K₂AgAs (space group Cmcm) / hybrid DFT (HSE06) / computed band-gap energy 1.72 eV